Relaxed structures from a DFT study of these cases:
- a 2-atom Mn cluster on TiN(111), with a full layer of F in the places of the next N
- a single Mn adatom on TiN(111), with a full layer of F in the places of the next N
- a 3-atom Mn cluster on TiN(111), with a full layer of F in the places of the next N
- a 4-atom Mn cluster on TiN(111), with a full layer of F in the places of the next N
- a 5-atom Mn cluster on TiN(111), with a full layer of F in the places of the next N
- a 6-atom Mn cluster on TiN(111), with a full layer of F in the places of the next N

They can include metastable forms and reference structures, such as a clean host or a free molecule. Learned potentials proposed many of the starting structures, and made any amorphous part.

A slab (F12Mn2N36O12Ti48, net moment 10.9 μB), relaxed in r2SCAN+rVV10 with the first 48 atoms held:
110
Lattice="10.3475 0 0 -5.1737 8.9612 0 0 0 27.9" pbc="T T F"
O 1.725 0 2
O 6.898 0 2
O -0.862 1.494 2
O 4.311 1.494 2
O 1.725 2.987 2
O 6.898 2.987 2
O -0.862 4.481 2
O 4.311 4.481 2
O -3.449 5.974 2
O 1.725 5.974 2
O -0.862 7.468 2
O 4.311 7.468 2
Ti 3.449 0 2.95
Ti 8.623 0 2.95
Ti 0.862 1.494 2.95
Ti 6.036 1.494 2.95
Ti -1.725 2.987 2.95
Ti 3.449 2.987 2.95
Ti 0.862 4.481 2.95
Ti 6.036 4.481 2.95
Ti -1.725 5.974 2.95
Ti 3.449 5.974 2.95
Ti -4.312 7.468 2.95
Ti 0.862 7.468 2.95
N 0 0 4.17
N 5.174 0 4.17
N 2.587 1.494 4.17
N 7.761 1.494 4.17
N 0 2.987 4.17
N 5.174 2.987 4.17
N -2.587 4.481 4.17
N 2.587 4.481 4.17
N 0 5.974 4.17
N 5.174 5.974 4.17
N -2.587 7.468 4.17
N 2.587 7.468 4.17
Ti 1.725 0 5.389
Ti 6.898 0 5.389
Ti -0.862 1.494 5.389
Ti 4.311 1.494 5.389
Ti 1.725 2.987 5.389
Ti 6.898 2.987 5.389
Ti -0.862 4.481 5.389
Ti 4.311 4.481 5.389
Ti -3.449 5.974 5.389
Ti 1.725 5.974 5.389
Ti -0.862 7.468 5.389
Ti 4.311 7.468 5.389
N 3.454 0 6.623
N 8.623 0 6.636
N 0.859 1.496 6.624
N 6.035 1.489 6.625
N -1.724 2.987 6.626
N 3.45 2.987 6.635
N 0.861 4.479 6.624
N 6.036 4.483 6.626
N -1.725 5.973 6.637
N 3.454 5.974 6.625
N 0.86 7.472 6.624
N 6.032 7.464 6.624
Ti 5.174 0 7.878
Ti 2.579 1.486 7.864
Ti 7.753 1.503 7.873
Ti 0.001 2.988 7.863
Ti 5.189 2.983 7.867
Ti 2.581 4.49 7.877
Ti 7.754 4.473 7.884
Ti 0.012 5.976 7.869
Ti 5.177 5.972 7.872
Ti -2.595 7.478 7.86
Ti 2.579 7.457 7.864
Ti -5.167 8.96 7.878
N 1.711 0.001 8.996
N 6.9 2.99 9.015
N 1.732 5.966 9.007
N 6.879 0.003 9.116
N -0.851 1.505 9.11
N 4.317 1.473 9.118
N 1.706 2.993 9.106
N -0.859 4.469 9.111
N 4.319 4.499 9.103
N 6.881 5.965 9.114
N -0.854 7.486 9.113
N 4.335 7.458 9.116
Ti 3.455 3.001 10.147
Ti 0.893 1.437 10.173
Ti 6.08 1.572 10.183
Ti 8.551 2.979 10.186
Ti 6.061 4.41 10.191
Ti 0.892 4.545 10.181
Ti -1.727 5.978 10.166
Ti 3.381 5.99 10.182
Ti 0.918 7.389 10.166
Ti -4.253 7.524 10.193
Ti -1.821 8.954 10.156
Ti 3.443 8.958 10.174
F 0.009 2.984 11.371
F 5.182 5.977 11.371
F 10.334 0.001 11.468
F 7.764 1.468 11.478
F 5.109 2.95 11.518
F 2.605 4.448 11.469
F -2.572 4.511 11.468
F -0.03 5.999 11.498
F 2.589 7.488 11.479
F -0.033 8.9 11.461
F 2.614 1.549 11.573
F -2.457 7.484 11.614
Mn -1.017 8.036 13.352
Mn 3.263 1.791 13.653

A slab (F12Mn2N36O12Ti48, net moment 10.7 μB), relaxed in r2SCAN+rVV10 with the first 48 atoms held:
110
Lattice="10.3475 0 0 -5.1737 8.9612 0 0 0 27.9" pbc="T T F"
O 1.725 0 2
O 6.898 0 2
O -0.862 1.494 2
O 4.311 1.494 2
O 1.725 2.987 2
O 6.898 2.987 2
O -0.862 4.481 2
O 4.311 4.481 2
O -3.449 5.974 2
O 1.725 5.974 2
O -0.862 7.468 2
O 4.311 7.468 2
Ti 3.449 0 2.95
Ti 8.623 0 2.95
Ti 0.862 1.494 2.95
Ti 6.036 1.494 2.95
Ti -1.725 2.987 2.95
Ti 3.449 2.987 2.95
Ti 0.862 4.481 2.95
Ti 6.036 4.481 2.95
Ti -1.725 5.974 2.95
Ti 3.449 5.974 2.95
Ti -4.312 7.468 2.95
Ti 0.862 7.468 2.95
N 0 0 4.17
N 5.174 0 4.17
N 2.587 1.494 4.17
N 7.761 1.494 4.17
N 0 2.987 4.17
N 5.174 2.987 4.17
N -2.587 4.481 4.17
N 2.587 4.481 4.17
N 0 5.974 4.17
N 5.174 5.974 4.17
N -2.587 7.468 4.17
N 2.587 7.468 4.17
Ti 1.725 0 5.389
Ti 6.898 0 5.389
Ti -0.862 1.494 5.389
Ti 4.311 1.494 5.389
Ti 1.725 2.987 5.389
Ti 6.898 2.987 5.389
Ti -0.862 4.481 5.389
Ti 4.311 4.481 5.389
Ti -3.449 5.974 5.389
Ti 1.725 5.974 5.389
Ti -0.862 7.468 5.389
Ti 4.311 7.468 5.389
N 3.45 0.002 6.637
N 0.863 1.491 6.623
N 6.032 1.496 6.624
N -1.724 2.989 6.633
N 3.453 2.988 6.625
N 0.863 4.486 6.624
N 6.033 4.48 6.623
N -1.721 5.977 6.624
N 3.45 5.976 6.637
N -4.313 7.472 6.624
N 0.861 7.466 6.623
N 3.453 8.959 6.624
Ti 0.001 0.005 7.87
Ti 2.581 1.504 7.872
Ti 7.752 1.479 7.864
Ti 0.018 2.987 7.865
Ti 5.177 2.99 7.87
Ti -2.596 4.497 7.865
Ti 2.583 4.471 7.872
Ti 0 5.976 7.87
Ti 5.186 5.975 7.872
Ti -2.593 7.459 7.872
Ti 2.579 7.477 7.873
Ti 0.012 8.959 7.873
N 1.728 2.987 9.02
N -3.451 5.977 9.02
N 1.723 8.958 9.019
N 1.708 0.008 9.111
N -0.851 1.477 9.095
N 4.326 1.505 9.115
N 6.878 2.989 9.095
N -0.852 4.498 9.1
N 4.327 4.47 9.11
N 1.708 5.97 9.111
N -0.858 7.451 9.11
N 4.314 7.487 9.115
Ti 8.621 2.984 10.106
Ti 8.555 0.006 10.183
Ti 6.075 1.438 10.182
Ti 0.896 1.55 10.18
Ti 3.382 2.993 10.183
Ti 0.902 4.426 10.181
Ti 6.067 4.538 10.18
Ti -1.791 5.981 10.181
Ti 3.448 5.971 10.175
Ti -4.273 7.412 10.183
Ti 0.896 7.526 10.182
Ti -1.726 8.958 10.175
F -0.007 0.016 11.376
F 5.191 2.989 11.376
F -0.007 5.962 11.376
F 5.157 0.008 11.467
F 2.594 1.478 11.467
F 2.593 4.501 11.475
F 5.156 5.973 11.467
F -2.572 7.483 11.475
F 2.602 7.457 11.467
F 7.822 1.601 11.59
F -0.115 2.992 11.578
F -2.525 4.384 11.578
Mn -1.719 2.997 13.2
Mn -1.725 3.067 16.051

A slab (F12Mn2N36O12Ti48, net moment 10.3 μB), relaxed in RPBE with the first 48 atoms held:
110
Lattice="10.3475 0 0 -5.1737 8.9612 0 0 0 27.9" pbc="T T F"
O 1.725 0 2
O 6.898 0 2
O -0.862 1.494 2
O 4.311 1.494 2
O 1.725 2.987 2
O 6.898 2.987 2
O -0.862 4.481 2
O 4.311 4.481 2
O -3.449 5.974 2
O 1.725 5.974 2
O -0.862 7.468 2
O 4.311 7.468 2
Ti 3.449 0 2.95
Ti 8.623 0 2.95
Ti 0.862 1.494 2.95
Ti 6.036 1.494 2.95
Ti -1.725 2.987 2.95
Ti 3.449 2.987 2.95
Ti 0.862 4.481 2.95
Ti 6.036 4.481 2.95
Ti -1.725 5.974 2.95
Ti 3.449 5.974 2.95
Ti -4.312 7.468 2.95
Ti 0.862 7.468 2.95
N 0 0 4.17
N 5.174 0 4.17
N 2.587 1.494 4.17
N 7.761 1.494 4.17
N 0 2.987 4.17
N 5.174 2.987 4.17
N -2.587 4.481 4.17
N 2.587 4.481 4.17
N 0 5.974 4.17
N 5.174 5.974 4.17
N -2.587 7.468 4.17
N 2.587 7.468 4.17
Ti 1.725 0 5.389
Ti 6.898 0 5.389
Ti -0.862 1.494 5.389
Ti 4.311 1.494 5.389
Ti 1.725 2.987 5.389
Ti 6.898 2.987 5.389
Ti -0.862 4.481 5.389
Ti 4.311 4.481 5.389
Ti -3.449 5.974 5.389
Ti 1.725 5.974 5.389
Ti -0.862 7.468 5.389
Ti 4.311 7.468 5.389
N 3.452 -0.001 6.659
N 8.623 0 6.668
N 0.861 1.496 6.659
N 6.034 1.491 6.659
N -1.722 2.988 6.659
N 3.449 2.987 6.668
N 0.861 4.478 6.659
N 6.034 4.483 6.657
N -1.724 5.974 6.666
N 3.453 5.974 6.659
N 0.861 7.47 6.659
N 6.034 7.465 6.658
Ti 0.011 0 7.925
Ti 5.174 0 7.928
Ti 2.581 1.484 7.923
Ti 7.755 1.504 7.922
Ti 0.001 2.986 7.928
Ti 5.185 2.989 7.924
Ti 2.582 4.491 7.923
Ti 7.754 4.471 7.922
Ti 0.011 5.975 7.921
Ti 5.176 5.974 7.926
Ti -2.593 7.478 7.922
Ti 2.581 7.458 7.924
N 1.724 0.002 9.106
N 6.898 2.986 9.105
N 1.723 5.974 9.105
N 6.887 0 9.18
N -0.858 1.505 9.18
N 4.316 1.483 9.183
N 1.714 2.987 9.18
N -0.856 4.472 9.18
N 4.319 4.491 9.181
N 6.887 5.974 9.178
N -0.856 7.477 9.177
N 4.318 7.458 9.183
Ti 8.622 0.003 10.27
Ti 0.89 1.446 10.276
Ti 6.066 1.541 10.276
Ti 3.448 2.988 10.27
Ti 8.563 2.989 10.277
Ti 6.068 4.431 10.273
Ti 0.891 4.53 10.276
Ti -1.726 5.976 10.263
Ti 3.39 5.972 10.268
Ti 0.889 7.418 10.276
Ti -4.278 7.517 10.273
Ti -1.784 8.955 10.277
F 0 2.989 11.526
F 0 8.958 11.526
F 2.595 1.506 11.61
F 7.769 1.48 11.614
F 5.159 2.993 11.614
F -2.578 4.501 11.629
F 2.602 4.471 11.617
F -0.021 5.974 11.614
F 5.176 5.974 11.574
F -2.579 7.447 11.631
F 2.602 7.477 11.614
F 5.159 8.954 11.614
Mn 5.057 5.964 14.5
Mn -2.589 5.943 14.931

A slab (F12Mn2N36O12Ti48, net moment 10.5 μB), relaxed in PBEsol with the first 48 atoms held:
110
Lattice="10.3475 0 0 -5.1737 8.9612 0 0 0 27.9" pbc="T T F"
O 1.725 0 2
O 6.898 0 2
O -0.862 1.494 2
O 4.311 1.494 2
O 1.725 2.987 2
O 6.898 2.987 2
O -0.862 4.481 2
O 4.311 4.481 2
O -3.449 5.974 2
O 1.725 5.974 2
O -0.862 7.468 2
O 4.311 7.468 2
Ti 3.449 0 2.95
Ti 8.623 0 2.95
Ti 0.862 1.494 2.95
Ti 6.036 1.494 2.95
Ti -1.725 2.987 2.95
Ti 3.449 2.987 2.95
Ti 0.862 4.481 2.95
Ti 6.036 4.481 2.95
Ti -1.725 5.974 2.95
Ti 3.449 5.974 2.95
Ti -4.312 7.468 2.95
Ti 0.862 7.468 2.95
N 0 0 4.17
N 5.174 0 4.17
N 2.587 1.494 4.17
N 7.761 1.494 4.17
N 0 2.987 4.17
N 5.174 2.987 4.17
N -2.587 4.481 4.17
N 2.587 4.481 4.17
N 0 5.974 4.17
N 5.174 5.974 4.17
N -2.587 7.468 4.17
N 2.587 7.468 4.17
Ti 1.725 0 5.389
Ti 6.898 0 5.389
Ti -0.862 1.494 5.389
Ti 4.311 1.494 5.389
Ti 1.725 2.987 5.389
Ti 6.898 2.987 5.389
Ti -0.862 4.481 5.389
Ti 4.311 4.481 5.389
Ti -3.449 5.974 5.389
Ti 1.725 5.974 5.389
Ti -0.862 7.468 5.389
Ti 4.311 7.468 5.389
N 3.45 0 6.612
N 8.623 0.002 6.616
N 0.862 1.495 6.612
N 6.035 1.493 6.613
N -1.724 2.987 6.612
N 3.449 2.986 6.616
N 0.863 4.479 6.612
N 6.035 4.482 6.613
N -1.724 5.974 6.615
N 3.451 5.974 6.612
N 0.863 7.47 6.612
N 6.034 7.467 6.613
Ti 0.005 0.002 7.849
Ti 0 2.988 7.849
Ti 5.179 2.986 7.849
Ti 2.587 4.485 7.848
Ti 7.756 4.476 7.848
Ti 0.009 5.975 7.848
Ti -2.591 7.473 7.848
Ti 2.587 7.464 7.848
Ti 0 8.96 7.848
Ti 2.581 1.486 7.853
Ti 7.755 1.502 7.853
Ti 5.174 5.974 7.854
N 1.727 0 9.032
N 6.901 2.987 9.032
N 1.72 5.974 9.025
N 6.894 0.001 9.06
N -0.861 1.499 9.06
N 4.313 1.488 9.061
N 1.72 2.986 9.06
N -0.859 4.473 9.055
N 4.315 4.486 9.062
N 6.891 5.974 9.069
N -0.858 7.476 9.053
N 4.315 7.463 9.063
Ti 3.434 0.005 10.126
Ti 8.623 0.001 10.124
Ti 0.873 1.474 10.128
Ti 6.048 1.514 10.128
Ti 3.449 2.988 10.124
Ti 8.608 2.98 10.127
Ti 6.045 4.445 10.116
Ti 0.874 4.498 10.125
Ti -1.709 5.976 10.099
Ti 3.404 5.973 10.115
Ti -4.302 7.504 10.116
Ti 0.873 7.451 10.125
F 2.591 1.497 11.398
F 7.764 1.491 11.4
F -0.002 2.989 11.368
F 5.17 2.995 11.409
F 2.591 4.48 11.404
F -0.015 5.974 11.407
F 2.592 7.468 11.403
F -0.002 8.959 11.368
F 5.17 8.953 11.409
F -2.582 4.522 11.457
F 5.144 5.974 11.454
F -2.582 7.425 11.459
Mn -2.505 5.976 13.548
Mn 5.167 5.976 13.734

A slab (F12Mn2N36O12Ti48, net moment 0.2 μB), relaxed in RPBE with the first 48 atoms held:
110
Lattice="10.3475 0 0 -5.1737 8.9612 0 0 0 27.9" pbc="T T F"
O 1.725 0 2
O 6.898 0 2
O -0.862 1.494 2
O 4.311 1.494 2
O 1.725 2.987 2
O 6.898 2.987 2
O -0.862 4.481 2
O 4.311 4.481 2
O -3.449 5.974 2
O 1.725 5.974 2
O -0.862 7.468 2
O 4.311 7.468 2
Ti 3.449 0 2.95
Ti 8.623 0 2.95
Ti 0.862 1.494 2.95
Ti 6.036 1.494 2.95
Ti -1.725 2.987 2.95
Ti 3.449 2.987 2.95
Ti 0.862 4.481 2.95
Ti 6.036 4.481 2.95
Ti -1.725 5.974 2.95
Ti 3.449 5.974 2.95
Ti -4.312 7.468 2.95
Ti 0.862 7.468 2.95
N 0 0 4.17
N 5.174 0 4.17
N 2.587 1.494 4.17
N 7.761 1.494 4.17
N 0 2.987 4.17
N 5.174 2.987 4.17
N -2.587 4.481 4.17
N 2.587 4.481 4.17
N 0 5.974 4.17
N 5.174 5.974 4.17
N -2.587 7.468 4.17
N 2.587 7.468 4.17
Ti 1.725 0 5.389
Ti 6.898 0 5.389
Ti -0.862 1.494 5.389
Ti 4.311 1.494 5.389
Ti 1.725 2.987 5.389
Ti 6.898 2.987 5.389
Ti -0.862 4.481 5.389
Ti 4.311 4.481 5.389
Ti -3.449 5.974 5.389
Ti 1.725 5.974 5.389
Ti -0.862 7.468 5.389
Ti 4.311 7.468 5.389
N 3.449 0 6.67
N 0.863 1.49 6.658
N 6.033 1.495 6.658
N -1.725 2.987 6.667
N 3.453 2.987 6.659
N 0.863 4.484 6.658
N 6.033 4.479 6.659
N -1.722 5.976 6.659
N 3.449 5.974 6.67
N -4.313 7.471 6.659
N 0.86 7.464 6.659
N 3.452 8.959 6.658
Ti -0.002 0.004 7.927
Ti 2.584 1.505 7.921
Ti 7.754 1.479 7.915
Ti 0.016 2.986 7.915
Ti 5.176 2.988 7.926
Ti -2.595 4.495 7.917
Ti 2.584 4.47 7.921
Ti -0.002 5.972 7.926
Ti 5.186 5.976 7.921
Ti -2.595 7.459 7.921
Ti 2.579 7.476 7.921
Ti 0.011 8.958 7.921
N 6.898 0 9.091
N 1.725 2.987 9.091
N -3.449 5.974 9.092
N 1.709 0.008 9.191
N -0.855 1.48 9.181
N 4.327 1.504 9.191
N 6.884 2.987 9.179
N -0.855 4.493 9.18
N 4.324 4.47 9.191
N 1.708 5.966 9.191
N -0.859 7.452 9.191
N 4.313 7.486 9.191
Ti -1.726 2.989 10.225
Ti 3.45 -0.001 10.276
Ti 6.066 1.434 10.28
Ti 0.898 1.55 10.28
Ti 3.375 2.987 10.283
Ti 0.899 4.425 10.28
Ti 6.068 4.542 10.281
Ti -1.794 5.977 10.281
Ti 3.45 5.973 10.276
Ti -4.274 7.403 10.282
Ti 0.9 7.532 10.283
Ti 3.382 8.959 10.28
F -0.009 0.015 11.533
F 5.189 2.985 11.527
F -0.005 5.96 11.527
F 5.162 0.007 11.63
F 2.587 1.478 11.629
F 2.587 4.495 11.63
F 5.16 5.971 11.628
F -2.577 7.478 11.628
F 2.6 7.46 11.629
F -2.538 4.397 11.719
F 7.839 1.589 11.798
F -0.121 2.967 11.797
Mn 8.723 2.812 13.425
Mn 8.457 3.261 15.875

A slab (F12Mn2N36O12Ti48, net moment 0.3 μB), relaxed in PBEsol with the first 48 atoms held:
110
Lattice="10.3475 0 0 -5.1737 8.9612 0 0 0 27.9" pbc="T T F"
O 1.725 0 2
O 6.898 0 2
O -0.862 1.494 2
O 4.311 1.494 2
O 1.725 2.987 2
O 6.898 2.987 2
O -0.862 4.481 2
O 4.311 4.481 2
O -3.449 5.974 2
O 1.725 5.974 2
O -0.862 7.468 2
O 4.311 7.468 2
Ti 3.449 0 2.95
Ti 8.623 0 2.95
Ti 0.862 1.494 2.95
Ti 6.036 1.494 2.95
Ti -1.725 2.987 2.95
Ti 3.449 2.987 2.95
Ti 0.862 4.481 2.95
Ti 6.036 4.481 2.95
Ti -1.725 5.974 2.95
Ti 3.449 5.974 2.95
Ti -4.312 7.468 2.95
Ti 0.862 7.468 2.95
N 0 0 4.17
N 5.174 0 4.17
N 2.587 1.494 4.17
N 7.761 1.494 4.17
N 0 2.987 4.17
N 5.174 2.987 4.17
N -2.587 4.481 4.17
N 2.587 4.481 4.17
N 0 5.974 4.17
N 5.174 5.974 4.17
N -2.587 7.468 4.17
N 2.587 7.468 4.17
Ti 1.725 0 5.389
Ti 6.898 0 5.389
Ti -0.862 1.494 5.389
Ti 4.311 1.494 5.389
Ti 1.725 2.987 5.389
Ti 6.898 2.987 5.389
Ti -0.862 4.481 5.389
Ti 4.311 4.481 5.389
Ti -3.449 5.974 5.389
Ti 1.725 5.974 5.389
Ti -0.862 7.468 5.389
Ti 4.311 7.468 5.389
N 3.45 0 6.616
N 0.865 1.492 6.612
N 6.034 1.492 6.612
N -1.725 2.987 6.612
N 3.45 2.987 6.612
N 0.864 4.482 6.612
N 6.034 4.482 6.612
N -1.725 5.977 6.612
N 3.449 5.974 6.616
N -4.312 7.468 6.612
N 0.862 7.467 6.612
N 3.449 8.959 6.612
Ti -0.001 0.001 7.846
Ti 7.757 1.485 7.844
Ti 0.009 2.986 7.844
Ti 5.175 2.987 7.846
Ti -2.592 4.489 7.844
Ti -0.001 5.973 7.846
Ti 2.588 1.499 7.851
Ti 2.586 4.475 7.852
Ti 5.177 5.977 7.85
Ti -2.591 7.465 7.851
Ti 2.582 7.47 7.851
Ti 0.006 8.959 7.852
N 6.9 0.002 9.046
N 1.723 2.987 9.045
N 6.89 2.986 9.049
N -0.858 4.487 9.048
N -3.449 5.974 9.042
N 1.721 0.002 9.058
N -0.86 1.489 9.053
N 4.317 1.496 9.058
N 4.315 4.478 9.06
N 1.72 5.971 9.059
N -0.862 7.463 9.06
N 4.312 7.472 9.057
Ti 3.45 0.001 10.128
Ti 0.876 1.492 10.119
Ti 6.027 1.482 10.12
Ti -1.729 2.996 10.073
Ti 3.431 2.986 10.128
Ti 0.875 4.481 10.12
Ti 6.034 4.493 10.123
Ti -1.734 5.981 10.123
Ti 3.449 5.975 10.128
Ti 6.045 7.45 10.127
Ti 0.872 7.483 10.128
Ti 3.445 8.947 10.119
F -0.007 0.012 11.39
F 5.178 0.005 11.404
F 2.579 1.493 11.403
F 5.187 2.986 11.387
F 2.58 4.479 11.402
F -0.005 5.962 11.387
F 5.175 5.97 11.401
F -2.584 7.464 11.4
F 2.591 7.473 11.404
F 7.83 1.556 11.545
F -0.087 2.956 11.543
F 7.788 4.43 11.494
Mn -1.668 2.897 12.972
Mn -1.992 3.582 15.185

A slab (F12Mn3N36O12Ti48, net moment 4 μB), relaxed in r2SCAN+rVV10 with the first 48 atoms held:
111
Lattice="10.3475 0 0 -5.1737 8.9612 0 0 0 27.9" pbc="T T F"
O 1.725 0 2
O 6.898 0 2
O -0.862 1.494 2
O 4.311 1.494 2
O 1.725 2.987 2
O 6.898 2.987 2
O -0.862 4.481 2
O 4.311 4.481 2
O -3.449 5.974 2
O 1.725 5.974 2
O -0.862 7.468 2
O 4.311 7.468 2
Ti 3.449 0 2.95
Ti 8.623 0 2.95
Ti 0.862 1.494 2.95
Ti 6.036 1.494 2.95
Ti -1.725 2.987 2.95
Ti 3.449 2.987 2.95
Ti 0.862 4.481 2.95
Ti 6.036 4.481 2.95
Ti -1.725 5.974 2.95
Ti 3.449 5.974 2.95
Ti -4.312 7.468 2.95
Ti 0.862 7.468 2.95
N 0 0 4.17
N 5.174 0 4.17
N 2.587 1.494 4.17
N 7.761 1.494 4.17
N 0 2.987 4.17
N 5.174 2.987 4.17
N -2.587 4.481 4.17
N 2.587 4.481 4.17
N 0 5.974 4.17
N 5.174 5.974 4.17
N -2.587 7.468 4.17
N 2.587 7.468 4.17
Ti 1.725 0 5.389
Ti 6.898 0 5.389
Ti -0.862 1.494 5.389
Ti 4.311 1.494 5.389
Ti 1.725 2.987 5.389
Ti 6.898 2.987 5.389
Ti -0.862 4.481 5.389
Ti 4.311 4.481 5.389
Ti -3.449 5.974 5.389
Ti 1.725 5.974 5.389
Ti -0.862 7.468 5.389
Ti 4.311 7.468 5.389
N 3.448 0 6.621
N 8.623 0.007 6.625
N 0.865 1.496 6.636
N 6.042 1.497 6.625
N 3.448 2.992 6.625
N 8.622 2.985 6.621
N 0.868 4.48 6.622
N 6.037 4.485 6.636
N -1.728 5.979 6.622
N 3.45 5.973 6.621
N -4.307 7.469 6.625
N 0.865 7.472 6.632
Ti 5.168 0.015 7.867
Ti 2.599 1.493 7.871
Ti 7.763 1.499 7.871
Ti -0.009 2.995 7.869
Ti 5.17 2.98 7.869
Ti -2.575 4.477 7.869
Ti 2.59 4.488 7.869
Ti -0.005 5.965 7.857
Ti 5.167 5.984 7.87
Ti -2.583 7.474 7.869
Ti 2.602 7.47 7.867
Ti 5.17 8.954 7.869
N 4.3 1.493 9.006
N -0.855 4.494 8.995
N 4.317 7.457 9.005
N 6.91 0.021 9.132
N 9.464 1.492 9.121
N 1.735 3.001 9.12
N 6.907 2.968 9.121
N 4.293 4.492 9.113
N -3.442 5.99 9.12
N 1.738 5.955 9.095
N -0.885 7.47 9.096
N -3.43 8.951 9.112
Ti 0.848 7.441 10.118
Ti 3.481 0.059 10.183
Ti 0.861 1.486 10.173
Ti 5.934 1.511 10.171
Ti 3.501 2.929 10.188
Ti -1.669 3.083 10.158
Ti 0.787 4.491 10.181
Ti 6.03 4.475 10.173
Ti -1.679 5.915 10.181
Ti 3.483 6.034 10.184
Ti 5.959 7.484 10.188
Ti 3.514 8.88 10.171
F 2.584 4.493 11.363
F -2.575 7.471 11.363
F -0.007 0.039 11.503
F 2.564 1.498 11.468
F 7.796 1.554 11.482
F 0.001 2.971 11.476
F 5.211 3.001 11.503
F 7.746 4.473 11.476
F 0.036 6.038 11.505
F 5.189 5.956 11.468
F 2.459 7.512 11.581
F 0.101 8.873 11.581
Mn 1.266 8.176 13.313
Mn 7.775 1.514 13.533
Mn 7.024 0.21 15.587

A slab (F12Mn3N36O12Ti48, net moment 15.7 μB), relaxed in r2SCAN+rVV10 with the first 48 atoms held:
111
Lattice="10.3475 0 0 -5.1737 8.9612 0 0 0 27.9" pbc="T T F"
O 1.725 0 2
O 6.898 0 2
O -0.862 1.494 2
O 4.311 1.494 2
O 1.725 2.987 2
O 6.898 2.987 2
O -0.862 4.481 2
O 4.311 4.481 2
O -3.449 5.974 2
O 1.725 5.974 2
O -0.862 7.468 2
O 4.311 7.468 2
Ti 3.449 0 2.95
Ti 8.623 0 2.95
Ti 0.862 1.494 2.95
Ti 6.036 1.494 2.95
Ti -1.725 2.987 2.95
Ti 3.449 2.987 2.95
Ti 0.862 4.481 2.95
Ti 6.036 4.481 2.95
Ti -1.725 5.974 2.95
Ti 3.449 5.974 2.95
Ti -4.312 7.468 2.95
Ti 0.862 7.468 2.95
N 0 0 4.17
N 5.174 0 4.17
N 2.587 1.494 4.17
N 7.761 1.494 4.17
N 0 2.987 4.17
N 5.174 2.987 4.17
N -2.587 4.481 4.17
N 2.587 4.481 4.17
N 0 5.974 4.17
N 5.174 5.974 4.17
N -2.587 7.468 4.17
N 2.587 7.468 4.17
Ti 1.725 0 5.389
Ti 6.898 0 5.389
Ti -0.862 1.494 5.389
Ti 4.311 1.494 5.389
Ti 1.725 2.987 5.389
Ti 6.898 2.987 5.389
Ti -0.862 4.481 5.389
Ti 4.311 4.481 5.389
Ti -3.449 5.974 5.389
Ti 1.725 5.974 5.389
Ti -0.862 7.468 5.389
Ti 4.311 7.468 5.389
N 8.62 0.004 6.625
N 0.863 1.494 6.634
N 6.04 1.493 6.625
N 3.449 2.99 6.624
N 8.621 2.984 6.625
N 0.866 4.481 6.624
N 6.037 4.481 6.634
N -1.727 5.978 6.624
N 3.448 5.972 6.623
N -4.309 7.469 6.624
N 0.863 7.468 6.635
N -1.726 8.959 6.623
Ti 5.169 0.009 7.873
Ti 2.598 1.495 7.87
Ti 7.762 1.496 7.873
Ti -0.007 2.998 7.872
Ti 5.173 2.977 7.874
Ti -2.575 4.48 7.872
Ti 2.588 4.48 7.869
Ti -0.006 5.965 7.871
Ti 5.169 5.985 7.871
Ti -2.588 7.468 7.87
Ti 2.597 7.468 7.874
Ti 5.165 8.955 7.873
N 4.305 1.494 9.018
N -0.86 4.485 9.022
N 4.315 7.462 9.018
N 6.907 0.014 9.114
N 9.468 1.497 9.114
N 1.732 2.999 9.107
N 6.909 2.974 9.114
N 4.295 4.482 9.1
N -3.443 5.987 9.107
N 1.733 5.963 9.102
N -0.877 7.468 9.102
N -3.44 8.947 9.1
Ti 3.483 0.056 10.181
Ti 0.873 1.479 10.156
Ti 5.952 1.493 10.171
Ti 3.482 2.933 10.179
Ti -1.691 3.047 10.163
Ti 0.81 4.495 10.17
Ti 6.019 4.483 10.158
Ti -1.687 5.934 10.172
Ti 3.481 6.031 10.181
Ti 0.86 7.464 10.173
Ti 5.972 7.47 10.181
Ti 3.492 8.888 10.172
F 7.758 1.489 11.449
F 2.581 4.479 11.375
F -2.586 7.464 11.374
F 0.009 0.031 11.476
F 2.554 1.498 11.47
F 5.191 3.01 11.472
F 5.194 5.949 11.47
F 0.006 5.984 11.477
F 2.568 7.476 11.469
F 0.017 8.949 11.47
F 0.03 2.967 11.556
F 7.731 4.491 11.553
Mn 7.776 1.588 13.745
Mn -0.021 2.807 13.784
Mn 7.625 4.301 13.797
